Computed values

Q: What does r2SCAN give for V2Pd9Te (P4/mmm)?
A: The heat of formation is -0.25 eV atom⁻¹.